DFT results

wurtzite GaN (P6_3mc), Ge_Ga-Mn_Ga associate, charge 0, spin 5/2, about C1 symmetry, nucleus: N with 1 Ge at 1.83 Å, 2 Ga at 1.94 to 1.95 Å and 1 Mn at 2.11 Å, 2.11 Å from the atom with the most spin / HSE06 / p-orbital spin population in the atom's PAW sphere 0.013 electrons
splitting of the Si–N linkage of Si(NHSiH3)2(NH2)-NHSiH3 (a molecular model of silicon nitride) by a pair of HF molecules in aqueous media, 1 M pre-complexed etchant, +3 explicit H2O, associative route / ωB97M-V/C-PCM//B3LYP-D4 (remark: this method missed its lab check; the change with temperature is unreliable; ωB97M-V's Si-N barriers are far below those from measured etch rates) / per-bond log10 TST rate (rate in s⁻¹) for 1 M preassociated etchant at T = 80 °C 7.4
Zn_Si substitutional defect at the (011) twin boundary of MnP-type NiSi, with 1.51 solute atoms per square nanometre / r2SCAN (remark: not checked against measurements; the solute's site lies off the boundary plane) / segregation energy from the same sort of site in bulk NiSi (negative if bound) at the most stable site 0.09 eV
monoclinic HfO2 (P2_1/c), La_Hf-Zr_Hf associate, charge +1, spin 1, about C1 symmetry, nucleus: La with 7 O at 2.31 to 2.42 Å, part of the defect, 2.34 Å from the atom with the most spin / r2SCAN on HSE06 geometries (remark: the isotropic part lacks core polarization) / isotropic HFCC for lanthanum-139 106 MHz / lanthanum-139 axial hyperfine parameter b (with A∥ = a + 2b) -19.4 MHz
Ta4N3 (I4/mmm), Pd_Ta, NaCl-type lattice with ordered vacancies, most favourable of the nonequivalent sites / r2SCAN / partial charge on palladium from Bader analysis -0.38 e / Pd magnetic moment 0 μ_B / trace of the relaxation volume tensor 2.8 Å3 / shortest palladium-nitrogen distance 2.44 angstrom / shortest palladium-tantalum distance 2.63 angstrom
Al_Si near the SiO2/Al0.25Ga0.75N heterointerface on the polar faces, 1.9 Å into amorphous SiO2 from interface 2 (N face, (000-1), of Al0.25Ga0.75N), site bonded to 1 N + 3 O / HSE06 (remark: one site in one model) / spin-only total magnetic moment of the supercell, charge state 0 1 μ_B / Al–O bond length, the shortest bond of the Al atom, in charge state 0 1.688 angstrom / atomic charge of Al in the intrinsic atomic orbital basis, charge state 0 1.35 e / maximum Hirshfeld spin moment on a single atom (N), charge state 0 0.70 μ_B
(101) surface of α-cristobalite SiO2 with 4.9 Q³ silanols per nm², reaction Mg-O-H* + GaMe3 → Mg-O-GaMe2* + CH4 (next cycle's ligand exchange; following O-H* + MgCp2 → O-Mg(C5H5)* + CpH and then O-Mg(C5H5)* + H2O → O-Mg(OH)* + CpH; the grafted Mg is bonded to two O and one OH of the surface), periodic cell with a 1.63 nm² cross section / transition-state theory on rev-vdW-DF2//r2SCAN+rVV10 (remark: r2SCAN+rVV10 missed its lab check on barriers; a higher saddle may lie on the way; the starting surface has a lower form) / decadic logarithm of the unimolecular rate constant (s⁻¹) for reaction of the adsorbed complex at 400 °C 4.6
α-phase Ga2O3 (space group R-3c) with 6.25% of the Ga atoms replaced by Si (2.6×10²¹ cm⁻³), periodic neutral impurities, r2SCAN lattice of the undoped host, spin-orbit coupling neglected / HSE06 on r2SCAN geometries (remark: this method missed its lab check) / calculated energy gap change of the dopant-free host with an equal number of excess electrons in a homogeneous neutralizing background -0.249 eV / Drude effective mass of the pure host with as many conduction electrons on a homogeneous positive background 0.492 m_e / unscreened plasma energy ħω_p of the undoped host at the same electron density in jellium 2.70 eV
SiH3SiH2 coadsorbed with acac on Rh(211) (acac preadsorbed at 1.7 nm⁻²), 1.78 nm² cell, acac: acetylacetonate / r2SCAN+rVV10//rev-vdW-DF2 (remark: the same calculation in rev-vdW-DF2 missed its lab check on clean surfaces; an adsorbed state may be short-lived; the clean surface was searched harder than the layer; the slab's lower magnetic state isn't used; the clean surface's cell may differ in width) / change in adsorption energy relative to the clean surface (positive = weaker binding) 1.09 eV
reaction Hf(HCl)CpNCl* → HfCpNCl* + HCl* on Hf/N-terminated HfN(100) / rev-vdW-DF2 (remark: an earlier saddle may be higher; a reactant or product has no intact minimum) / Hf-Cl separation at the saddle point for the dissociating bond 4.13 angstrom / ν‡ (magnitude of the imaginary frequency, fixed slab) 45 cm^-1 / net Bader charge of the adsorbate at the transition state -1.07 e / zero-point energy contribution to the forward activation barrier 0.11 eV
reaction Al(Me-amd)(CH3)* → Al(Me-amd)* + CH3* on Cu(111), Me-amd: N,N'-dimethylacetamidinate / harmonic transition-state theory on r2SCAN+rVV10//rev-vdW-DF2 (remark: the same calculation in rev-vdW-DF2 missed its lab check on barriers) / base-10 logarithm of the forward reaction rate constant in s⁻¹ at 200 °C 3.7 / base-10 logarithm of the forward reaction rate constant in s⁻¹ at 300 °C 5.3 / base-10 logarithm of the forward reaction rate constant in s⁻¹ at 400 °C 6.4 / log10 kb (s⁻¹ per site, unit coverages) at 300 °C 9.9
second transition state in the aqueous cleavage of the Si-N bond of Si(NH2)2(OH)-NH2 (a cluster model of silicon nitride) by F⁻ with NH4⁺, 3 further explicit waters, etchant at 1 mol/L, its parts already together, associative path; at this point: Si-N breaks / ωB97M-V/SMD//B3LYP-D4 / Si(central)–N(leaving) Wiberg index 0.07 / intrinsic atomic orbital (IAO) charge on the Si center 1.89 e / leaving-nitrogen IAO charge -0.85 e
SiO2/GaN structure with polar interfaces, N atom (bonded to 4 Ga at 1.96 to 2.00 Å; 2.9 Å from the defect's centre; 1.6 Å into the GaN from the interface at the Ga face (0001) of GaN) at an N vacancy (charge -1; 3.9 Å into the GaN from the interface at the Ga face (0001) of GaN) in a stack / r2SCAN ΔSCF on HSE06 geometries (remark: atoms' shifts narrowly missed their lab check; one small model of the interface) / N 1s binding energy minus its average over interior sites of the GaN without the defect -0.60 eV
3C-SiC, Cu_Si, 3C polytype, charge -1, spin 1, about C3v symmetry, nucleus: Cu with 4 C at 1.99 to 2.02 Å, part of the defect and with the most spin / HSE06 / Voronoi spin population of the atom 0.591 electrons / site-projected net spin of s character (PAW sphere) -0.006 electrons / p-orbital spin population in the atom's PAW sphere 0.060 electrons / d contribution to the site's PAW-sphere spin magnetisation 0.458 electrons
monoclinic ZrO2 (P21/c), Mg on Zr's site next to N on O's site, charge 0, at a 3-fold site of O, C1 symmetry, atom: the defect's N, with 1 O, 2 Zr and 1 Mg as neighbours / r2SCAN / maximum eigenvalue of the atom's 3×3 on-site Hessian block (all other atoms frozen) 32.9 eV/Å² / self-force constant along the middle principal axis with the rest of the lattice frozen 15.1 eV/Å² / smallest eigenvalue of the on-site force-constant matrix with all other atoms held fixed 7.30 eV/Å²
trivalent Si center back-bonded to two Si atoms and one O atom near the Si(001)/SiO2 interface, 1.2 Å into the Si from interface 1, total charge 0, reaction: Si-H → bare Si + H on a nearby anion / HISS (remark: one path at one site in one model; the products have a lower arrangement; the same calculation in HSE06 missed its lab check) / reverse reaction barrier 0.52 eV / energy change of the reaction (products minus reactants) 2.90 eV